Within HSE06 hybrid DFT, Cs2AgIrCl6 (Fm-3m, no. 225) is found to have a formation energy of -1.27 eV atom⁻¹.